Computed values

1. Co<sub>3</sub>Si<sub>2</sub>Ge<sub>2</sub> (No. 8): RPA@r2SCAN (remark: doubtful: the cell and its end members may not have kept one structure) ΔH<sub>mix</sub> relative to Co<sub>3</sub>Ge<sub>4</sub> (C2/m) and Co<sub>3</sub>Si<sub>4</sub> (C2/m) 13.11 meV/atom